{"formula": "C dangling bond on a top-layer C_Si antisite back-bonded to three C atoms near the polar-face SiO2/4H-SiC interface (model 4)", "case": "0.9 Å into the 4H-SiC from interface 1, the Si face, (0001), of 4H-SiC against SiO2, total charge 0, reaction: among the atoms of C• + NH3, a step that breaks Si-N and forms C-N", "xc": "r²SCAN + transition-state theory with a kT/h prefactor", "remark": "one path at one site in one model; a more direct path may be much lower; not checked against measurements", "log10 of the forward rate per second (at 125 °C)": 4.6, "log10 of the forward rate per second (at 400 °C)": 8.2}
{"formula": "gas-phase reaction e + AlH2 → AlH + H⁺ + 2e", "xc": "PBE0-D3(BJ)//ωB97X-D3(BJ)", "remark": "not checked against measurements", "0 K thermochemical threshold energy [eV]": 15.74}
{"formula": "B-substituted Si3Ge (P-4m2, 12.5% of the Ge sublattice, dopant concentration 1.5×10²¹ cm⁻³)", "case": "ordered alloy, periodic array of neutral dopants, at the undoped r2SCAN lattice, no spin-orbit coupling", "xc": "LAK on r²SCAN geometries", "remark": "not checked against measurements", "number of mobile holes per impurity atom": 1}
{"formula": "second intermediate in the aqueous cleavage of the Sb-O bond of Sb(OH)2-OSb(OH)2 (a cluster model of the native oxide of a III-V compound of Sb) by HF", "case": "3 further explicit waters, etchant at 1 mol/L, associative path; at this point: adduct", "xc": "ωB97M-V/SMD//B3LYP-D4", "WBI(Sb–O_leaving)": 0.32, "partial charge on the central Sb from IAO population analysis [e]": 1.66, "IAO charge on the leaving O [e]": -0.87, "Sb-F WBO (newly formed bond)": 0.45}